Simulation summary

crystal	symmetry	system	method	remark	result
bare W(110)	-	band of the C-C stretch of CH bonded to two C and W (the 2nd highest in wavenumber of 3 such; one mode per cell) at the reacting site after the step aniline → NHPh* + H* (aniline dissociates at a bond to H), 1.1 nm² cell	PBEsol	the product may have lower forms	mean length of the stretching bonds 1.467 Å
rhombohedral perovskite LaAlO$_3$	-	magnesium–nitrogen defect pair (Mg$_{Al}$–N$_{O}$), charge +4, C1 symmetry, local vibrational mode: the highest of 4 found about its light atoms, mainly a stretch of O-N	RPBE at r2SCAN's lattice	its lab check passed, but had no case like this	harmonic wavenumber 1102 cm-1
gaseous GeH2Et	-	name: ethyldihydridogermanium	binary-encounter-Bethe (BEB) theory on G0W0 levels//ωB97X-D3(BJ)	not checked against measurements	total electron-impact ionization cross section at 10 eV 0.303 Å²; total electron-impact ionization cross section at 12 eV 0.756 Å²; total electron-impact ionization cross section at 15 eV 2.12 Å²; total electron-impact ionization cross section at 20 eV 4.73 Å²; total electron-impact ionization cross section at 30 eV 8.24 Å²; total electron-impact ionization cross section at 50 eV 10.6 Å²
RuSi	Pm-3m, #221	substitutional molybdenum on the silicon site (Mo$_{Si}$), chemical potentials bounded by the elemental phases or spontaneous vacancy formation, competing compounds not considered	r2SCAN	not checked against measurements	solution energy (Ru-rich, Mo from bulk Mo) 2.28 eV; solution energy (Si-rich, Mo from bulk Mo) 2.55 eV
ordered Hf$_{0.5}$Zr$_{0.5}$O$_2$	Pc, #7	strontium–tungsten defect pair (Sr$_{Hf}$–W$_{Hf}$), polar orthorhombic phase, Hf and Zr in alternate (001) planes, charge +1, spin 1/2, about C1 symmetry, nucleus: O with 1 Hf at 2.08 Å, 1 O at 2.08 Å, 1 Zr at 2.10 Å and 1 Sr at 2.32 Å, with the most spin	DD-PBE0 on HSE06 geometries	this charge is never the stable one	isotropic ¹⁷O hyperfine coupling a -51.2 MHz; axial ¹⁷O hyperfine coupling b (A∥ = a + 2b) -94.7 MHz; quadrupole coupling eQVzz/h of ¹⁷O -9.78 MHz; net spin on the atom (in its Voronoi cell) 0.586 electrons
hydroxylated (-111) surface of monoclinic HfO$_2$ with 2.3 terminal and 2.3 bridging OH groups per nm²	-	F atom (in F3S; bonded to S; F-S 1.59 Å; one of 2 alike) of reacted SF4 (split into F3S (on O) and F (on Hf)), adsorption density 0.76 nm⁻²	PBEsol ΔSCF on r2SCAN+rVV10 geometries	its lab check passed, but had no case like this; other products may be lower	core-level F 1s binding energy (from the vacuum level of the adsorbate-free surface, calibrated to one measured line) 692.23 eV
quartz (SiO$_2$)	P3$_2$21, #154	gallium–sulfur defect pair (Ga$_{Si}$–S$_{O}$), most favourable atomic arrangement for each defect charge	DD-r2SCAN	not checked against measurements	transition level above valence band (0/-1) 4.60 eV; pressure coefficient of the transition level's height above the valence band (0/-1) 51 meV/GPa; pressure coefficient of the transition level's depth below the conduction band (0/-1) 78 meV/GPa
C	Fd-3m	I on C's site, charge +2, 1 unpaired electron, no free-carrier scattering, 1e20 defects/cm³	HSE06 (partly with r2SCAN force constants) + T-matrix and Boltzmann transport	the same calculation in r2SCAN missed its lab check on dopants that give free carriers; leaves out scattering by the defect's spin or reorientation; from a small supercell, whose images affect the defect strongly	mean phonon-defect scattering rate from the mass change alone (4 THz) 7.0 ns⁻¹; mean phonon-defect scattering rate from the mass change alone (6 THz) 140 ns⁻¹; mean phonon-defect scattering rate from the mass change alone (8 THz) 900 ns⁻¹; mean phonon-defect scattering rate from the mass change alone (12 THz) 100 ns⁻¹; mean phonon-defect scattering rate from the mass change alone (16 THz) 60 ns⁻¹; mean phonon-defect scattering rate from the mass change alone (24 THz) 75 ns⁻¹
rutile TiO$_2$	-	substitutional rhodium on the titanium site (Rh$_{Ti}$), M$_{tot}$ = 3 μ_B at q = +2, M$_{tot}$ = 2 μ_B at q = +1	DD-r2SCAN	depends on the cell's size; from an extrapolated curve; such barriers missed their lab check, and real ones can be far lower	classical capture barrier from the configuration-coordinate curves (electron capture at charge +2) 2.02 eV; Marcus capture barrier (electron capture at charge +2) 1.26 eV
amorphous In-Zn oxide (In:Zn = 1:2)	-	Zn atom (neighbours O at 1.95, 2.03, 2.03 and 2.09 Å; nearest metal Zn at 2.86 Å; 3.27 Å from the defect) at an O vacancy (charge +2; the missing O was bonded to 1 In and 3 Zn; nearest metals Zn at 1.6 Å, Zn at 2.2 Å, Zn at 2.2 Å, In at 3.2 Å and In at 3.3 Å)	LAK on r2SCAN geometries	such values missed their lab check; a learned potential made the glass; includes a lasting rearrangement of the glass	quadrupole coupling C_Q of ⁶⁷Zn -12.1 MHz; field-gradient asymmetry η 0.81
the gas-phase protolysis NbBr5 + (CH3)2NNH2 → Nb(CH3N(CH3)NH)Br4 + HBr	-	-	ωB97M-V//ωB97X-D3(BJ)	this method missed its lab check on transition metals' reaction enthalpies	reaction enthalpy at 298 K -49.8 kJ/mol; Gibbs energy of reaction at 100 °C and 1 bar -40.4 kJ/mol; Gibbs energy of reaction at 200 °C and 1 bar -38.1 kJ/mol; Gibbs energy of reaction at 300 °C and 1 bar -36.0 kJ/mol; Gibbs energy of reaction at 400 °C and 1 bar -34.0 kJ/mol
amorphous InGaZnO$_4$ with 6.9 OH/nm²	-	band of the bend of OH bonded to In and Zn (the higher in wavenumber of 2 such; one mode per cell) at the reacting site before the step O-H* + O-SiH2(NHtBu)* → (O)2SiH2* + tBuNH2 (earlier: SiH2(NHtBu)2 binds at O-H and loses NHtBu as tBuNH2), computational cell 1.2 nm² in area	r2SCAN+rVV10	not checked against measurements; one small patch, and a learned potential made the glass	infrared intensity (per cell, field normal to the surface) 0.9 km/mol
Ge-decorated Mo(110)–bcc Ta(110) coincidence interface	-	Γ = 1/0.63 atoms/nm², 9:8 interface supercell, twisted by 19.5°, Ta lattice strained 1.1% and 1.1%	r2SCAN	this method missed its lab check; an idealized interface, with no sites tried inside the Ta; an atom of the conductor has entered the other material	Rice-Wang change in the work of separation per solute atom (negative if embrittling) (solute on the Ta fracture surface) -1.25 eV; change in the work of separation per area (solute on the Ta fracture surface) -0.32 J/m²
the reaction Mo(CO)6* → Mo(CO)5* + CO* on Si-terminated tetragonal MoSi2(112) precovered with 4.8 CH3 per nm²	-	1.65 nm² cell	RPBE//rev-vdW-DF2	the surface itself rearranges; the layer rearranges into a higher form than its reference, and a lower one may exist; it binds differently on the clean surface	energy of the transition state less that on the clean surface, both relative to the gas 3.17 eV
ZrSiO$_4$	I4$_1$/amd, #141	yttrium–hydrogen defect pair (Y$_{Zr}$–H$_{i}$), charge -1, spin 1/2, about C1 symmetry, nucleus: O with 1 Si at 1.61 Å and 2 Zr at 2.18 to 2.20 Å, 2.2 Å from the atom with the most spin	r2SCAN on HSE06 geometries	this charge is never the stable one; in a test radical the isotropic part was over 25% off the all-electron value	isotropic ¹⁷O hyperfine coupling a 1.76 MHz; axial ¹⁷O hyperfine coupling b (A∥ = a + 2b) -1.38 MHz
the reaction MoCl2* → MoCl* + Cl* on Si-terminated Mo5Si3(110)	-	-	optB88-vdW//rev-vdW-DF2	this method puts whole depositions too far uphill	reaction energy (each species adsorbed separately) 0.20 eV
MoO$_2$Cl$_2$* → MoOCl$_2$* + O* on Mo(321) already carrying 7.2 × 10¹⁴ Cl adatoms/cm²	-	slab area 1.11 × 10⁻¹⁴ cm² per cell	harmonic transition-state theory on rev-vdW-DF2	this method missed its lab check on clean surfaces' barriers; the layer rearranges into a higher form than its reference, and a lower one may exist; may be too fast, as any rise to the separated fragments isn't counted	log10 of the forward rate constant in s⁻¹ (200 °C) 7.7; log10 of the forward rate constant in s⁻¹ (300 °C) 8.6; log10 of the forward rate constant in s⁻¹ (400 °C) 9.3; log10 of the reaction probability per collision from the gas (300 °C, if the layer doesn't block it) 0.0
amorphous Zn2SiO4	-	reaction Zn-O + H2 → Zn-H + H-O of one molecule with one Zn-O bond, mean over 3 typical bonds	r2SCAN on r2SCAN+rVV10 geometries	the same calculation in r2SCAN+rVV10 missed its lab check on reaction energies; a learned potential made the glass; the search is unsure in glasses with a metal; reducing the cations instead may be far more favourable	reaction energy (from the free gas and the empty glass, negative if favourable) 1.56 eV
ScAl	Pm-3m, #221	substitutional gold on the aluminum site (Au$_{Al}$)	RPBE on r2SCAN geometries	not checked against measurements	solution energy (against bulk Au and bulk Al) -0.48 eV
single indium adatom at an A-type step, with its square microfacet, on Pd(111)	-	-	transition-state theory on RPBE with PBEsol's prefactor	the same calculation in r2SCAN+rVV10 missed its lab check on barriers; the slab's magnetism may be an artefact; only a scale, as the barrier is under 3 kT	rate per path of hopping on the terrace (25 °C) 7.5e+10 s⁻¹; rate per path of hopping on the terrace (100 °C) 1.4e+11 s⁻¹; rate per path of hopping on the terrace (250 °C) 2.7e+11 s⁻¹; rate per path of hopping on the terrace (400 °C) 3.9e+11 s⁻¹
alpha-Al$_2$O$_3$	R-3c, #167	carbon–silicon defect pair (C$_{O}$–Si$_{Al}$), charge +2, spin 1/2, about C1 symmetry, nucleus: Al with 6 O at 1.83 to 2.01 Å, 2.95 Å from the atom with the most spin	r2SCAN on HSE06 geometries	-	quadrupole coupling eQVzz/h of ²⁷Al 5.50 MHz; net spin on the atom (in its Voronoi cell) 0.006 electrons
reaction Ir(acac)(CO)2* + O* → Ir(CO)2* + CH3C(O)2CHC(CH3)O* on Ir(111) precovered with 7.4 O per nm²	-	1.61 nm² cell, acac: acetylacetonate	optB88-vdW//rev-vdW-DF2	the same calculation in rev-vdW-DF2 missed its lab check on clean surfaces' barriers; the barrier may be far too high, as the path may not begin at the reactant's lowest pose; the barrier may be too low, as DFT didn't follow the whole path; DFT didn't follow the whole path	activation barrier from the separately adsorbed reactants 2.72 eV
pristine InAs(110)	-	surface As atom (bonded to H and 3 In; 0.4 Å below the adsorbate-free surface's top heavy atom) beside the adsorbed product of the step H2 → H* + H* (H2 dissociates at a bond to H), adsorption density 0.64 nm⁻²	HSE06 ΔSCF on r2SCAN+rVV10 geometries	its lab check passed, but had no case like this; the product may have lower forms	core-level As 3d5/2 binding-energy shift (relative to the substrate's own line) 0.65 eV
W substituting for Al at the Σ3 (112)[1-10] symmetric tilt grain boundary in L1_2 Al$_3$Sc	-	replacing the least crowded aluminum atom, one solute atom for every 1.64 nm²	r2SCAN	not checked against measurements	segregation energy from a substitutional site in bulk Al3Sc (negative if bound) 0.45 eV
gaseous Rh(acac)(C2H4)2	-	name: (acetylacetonato)bis(ethylene)rhodium	binary-encounter-Bethe (BEB) theory on G0W0 levels//ωB97X-D3(BJ)	not checked against measurements	peak total electron-impact ionization cross section 35.7 Å²; electron energy at the peak of the ionization cross section 75 eV
Si diffusion along the coincident-site Rh(111)/TaN(0001) heterointerface (Ta-terminated, WC-type TaN)	-	16:13 supercell match, relative rotation 13.9°, with the strain (1.5% and 1.5%) applied to TaN	RPBE	the same calculation in r2SCAN missed its lab check; an idealized interface; may depend on the cell's width; metastable, as the host can rebuild around the defect	energy of the pair of substitutional Si and a vacancy on Rh sites above the most stable state of Si there 1.03 eV
non-crystalline GeSe$_2$	-	reaction Ge-Se + HCl → Ge-Cl + H-Se of one molecule with one Ge-Se bond, representative scissile bond of 2.36 Å, attacked Ge center 4-fold coordinated by Se, departing Se 2-fold by Ge with a bond angle of 102°	r2SCAN+rVV10	this method missed its lab check on reaction energies; a learned potential made the glass	reaction energy (from the free gas and the empty glass, negative if favourable) 0.39 eV
AlN	-	hafnium–silicon defect pair (Hf$_{Al}$–Si$_{Al}$), charge -1, spin 1/2, about Cs symmetry, nucleus: N with 1 Si at 1.85 Å, 3 Al at 1.86 to 1.93 Å and 1 Hf at 2.93 Å, 2.93 Å from the atom with the most spin	DD-PBE0 on HSE06 geometries	-	isotropic ¹⁴N hyperfine coupling a 2.87 MHz; axial ¹⁴N hyperfine coupling b (A∥ = a + 2b) 1.34 MHz; quadrupole coupling eQVzz/h of ¹⁴N 0.74 MHz; net spin on the atom (in its Voronoi cell) 0.042 electrons
amorphous In-Zn mixed oxide with a molar In-to-Zn ratio of 1:5	-	O atom (bonded to 2 In and 2 Zn; 2.87 Å from the defect) at an O vacancy holding two H (charge 0; as two H on metals; the missing O was bonded to 2 In and 2 Zn; nearest metals Zn at 2.1 Å, Zn at 2.1 Å, In at 2.2 Å, In at 2.8 Å and Zn at 3.2 Å)	r2SCAN	not checked against measurements; a learned potential made the glass; with the core hole its sign may differ	initial-state O 1s binding-energy shift (relative to its element's mean in the defect-free film) 0.23 eV; initial-state O 1s binding-energy shift (relative to the same atom without the defect) 0.27 eV
(10-10) face of beta-Si$_3$N$_4$ carrying 4.5 NH$_2$ sites and 4.5 NH sites per nm²	-	those unreacted N-H bonds that were held in place (14 per cell) around the step N-H* + SiMe3(NMe2) → N-SiMe3* + HNMe2, computational cell 1.3 nm² in area	finite-field PBEsol	not checked against measurements; the product may have lower forms; each bond is taken as a local mode	summed infrared intensity of their stretches (after the step, field normal to the surface) 32 km/mol
amorphous In-Ga-Zn oxide (In:Ga:Zn = 1:3:2)	-	O atom (bonded to 1 In, 1 Ga and 1 Zn; to 1 In, 2 Ga and 1 Zn without the defect; 2.78 Å from the defect) at an O vacancy (charge 0; the missing O was bonded to 1 Ga and 3 Zn; nearest metals Zn at 1.2 Å, Ga at 1.4 Å, Zn at 3.0 Å, Zn at 3.2 Å and Ga at 3.2 Å)	r2SCAN	such values missed their lab check; a learned potential made the glass; includes a lasting rearrangement of the glass	quadrupole coupling C_Q of ¹⁷O 2.36 MHz; field-gradient asymmetry η 0.73
the reaction AlH(CH3)2* → Al(CH3)2* + H* on Al-terminated Al3Ti(110) precovered with 3.6 CH3CH(CH3)O per nm²	-	1.4 nm² cell	harmonic transition-state theory on r2SCAN+rVV10//rev-vdW-DF2	the same calculation in rev-vdW-DF2 missed its lab check on clean surfaces' barriers; the layer rearranges into a higher form than its reference, and a lower one may exist; an adsorbed state may be short-lived; the barrier may be too low, as DFT didn't follow the whole path	log10 of the forward rate constant in s⁻¹ (200 °C) 6.9; log10 of the forward rate constant in s⁻¹ (300 °C) 8.1; log10 of the forward rate constant in s⁻¹ (400 °C) 9.0; log10 of the backward rate constant in s⁻¹ (300 °C, per site at unit coverages) -0.6